Simulation summary

Q: What does transition-state theory on HSE06-D3(BJ)//r²SCAN+rVV10 give for the reaction Ru(chd)(CO)3 → Ru(chd)(CO)2* + CO (Ru(chd)(CO)3 = tricarbonyl(1,3-cyclohexadiene)ruthenium) on H-passivated Si(100)-2×1 with each dimer atom bonded to one H (1.18 nm² surface unit cell, gas-phase pressure of 10 Pa) (remark: not checked against measurements)?
A: The base-10 logarithm of the product desorption rate constant in s⁻¹ at 250 °C is 12.7.

Task: estimate the binary-encounter-Bethe (BEB) theory on Hartree-Fock orbitals with an ωB97M-V threshold result for gaseous (CF3)2CHOH (name: hexafluoroisopropanol).
Answer: peak value of the total electron ionisation cross-section Q_ion 11.3 Å²

Q: What does r²SCAN+rVV10 give for (tert-butyl)phosphine adsorbed on dried amorphous SiO2, with strained, exposed Si and 1.4 free OH per nm² (1.45 nm² cell) (remark: one patch of a glass that a learned potential made; the slab has a lower form)?
A: The adsorption-induced dipole moment per cell, positive if its positive end points away from the surface is 0.87 e Å, the ZPE correction to E_ads is 0.07 eV and the harmonic entropy change of adsorption, ΔS_ads(250 °C, 1 bar) is -177 J/(mol K).

Q: What does r²SCAN ΔSCF give for a Zn atom (with a share of the trapped electrons; neighbours O at 1.95, 1.97 and 2.01 Å; nearest metal Ga at 2.56 Å; 1.66 Å from the defect) at an O vacancy (charge 0; the missing O was bonded to 1 In, 1 Ga and 2 Zn; nearest metals Zn at 1.7 Å, Zn at 1.7 Å, Ga at 1.7 Å, In at 2.4 Å and In at 3.4 Å) in InGaZnO4 (amorphous, quench rate = 270 K/ps) (remark: not checked against measurements; a learned potential made the glass; includes a lasting rearrangement of the glass)?
A: The Zn 2p chemical shift in binding energy, referenced to the average of all Zn sites in the defect-free film is -0.38 eV.

Q: What does transition-state theory on optB88-vdW//r²SCAN+rVV10 give for the reaction Mo(NMe2)4 → C8H23MoN4* + H* (by C-H scission; Mo(NMe2)4 = tetrakis(dimethylamido)molybdenum) at a full inhibitor layer of (dimethylamino)trimethylsilane (bound by SiMe3(NMe2) → SiC5H14N* + ½ H2; 2.0 per nm²) on clean (110) surface of molybdenum (1.54 nm² surface unit cell, gas-phase pressure of 10 Pa) (remark: not checked against measurements; assumes that the H is carried off; with estimated vibrations)?
A: The base-10 logarithm of the per-site net rate in s⁻¹ at 150 °C, assuming no competing reactions is -12.3, the base-10 logarithm of the per-site net rate in s⁻¹ at 250 °C, assuming no competing reactions is -11.0 and the base-10 logarithm of the per-site net rate in s⁻¹ at 350 °C, assuming no competing reactions is -10.0.

Q: What does r²SCAN+rVV10 give for B-doped layered hexagonal Al0.67Sc0.33N (16.7% of cation sites, layers held flat) (εxx = εyy = +1% referred to the wurtzite phase's (0001) plane, one SQS realization, Al24Sc16B8N48)?
A: The effective coordination number around Al is 3.6, the average bond length lav of Al is 1.887 Å, the effective coordination number around Sc is 4.3, the average bond length lav of Sc is 2.090 Å, the effective coordination number around B is 2.6 and the average bond length lav of B is 1.449 Å.

Q: What does r²SCAN+rVV10 give for polar Pca2₁ orthorhombic HfO2 ((011) film, ε_biax = +2%, homogeneous ferroelectric switching with a tetragonal intermediate structure) (remark: the tetragonal structure is distorted)?
A: The transition-state volume per cation is 34.02 Å³ and the theoretical electronic band gap (at the transition state) is 5.11 eV.

Q: What does r²SCAN+rVV10 on rescaled rev-vdW-DF2 geometries give for a substitutional Cl atom in the topmost atomic layer of the stepped Ru(10-15) surface (Cl relaxes off the site) (remark: the same calculation in rev-vdW-DF2 missed its lab check on pure metals)?
A: The E_sub (Cl from HCl(g) − ½H2(g), Ru to Ru(s)) is -1.39 eV and the E_segr from a like site at 3.9 Å depth to this site (negative if exothermic) is -5.85 eV.

Task: estimate the rev-vdW-DF2 result for an adsorbed layer of SiCl on Si-terminated CoSi2(111) (1.12 nm² surface supercell) (remark: lies above a mixture of thinner and denser layers in rev-vdW-DF2).
Answer: φ (coverage 3.6 nm⁻²) 5.29 eV, q_Bader per adsorbate (average, 3.6 nm⁻²) 0.04 e, φ (coverage 9.0 nm⁻²) 5.27 eV and q_Bader per adsorbate (average, 9.0 nm⁻²) 0.04 e

Task: estimate the r²SCAN-D4/SMD//B3LYP-D4 result for the rupture of the Si–N bond of Si(OH)3-N(SiH3)2 (a molecular model of silicon nitride) by a water molecule aided by the H2PO4⁻ anion under aqueous conditions (3 additional explicit H₂O, etchant at 1 mol L⁻¹, associative reaction path) (remark: this method missed its lab check; ωB97M-V's Si-N barriers are far below those from measured etch rates).
Answer: Gibbs energy of activation at 25 °C taken as the largest increase from the reactants or any preceding minimum 78.9 kJ mol⁻¹ and lg(k/s⁻¹) per bond from Eyring theory at 25 °C and c(etchant) = 1 mol/L -1.0

Q: What does rev-vdW-DF2//r²SCAN+rVV10 give for the reaction N-H* + N-Hf(NEtMe)3* → (N)2Hf(NEtMe)2* + HNEtMe (later ligand exchange; following N-H* + Hf(NEtMe)4 → N-Hf(NEtMe)3* + HNEtMe; the grafted Hf is bonded to one NH and one NH2 of the surface) on β-Si3N4(0001) surface with 6.0 NH2/nm² and 6.0 NH/nm² (surface cell area 1.50 nm²) (remark: r2SCAN+rVV10 missed its lab check on barriers)?
A: The barrier height is 0.63 eV and the reverse barrier from the adsorbed products is 0.62 eV.

Task: estimate the a collision-limit estimate on CCSD(T)//PBE0-D3(BJ) result for the gas-phase reaction MoCl5(SMe2) → MoCl5 + Me2S (remark: not checked against measurements).
Answer: log10 k∞ (s⁻¹), upper bound, 200 °C 9.1, log10 k∞ (s⁻¹), upper bound, 300 °C 10.7 and log10 k∞ (s⁻¹), upper bound, 400 °C 11.8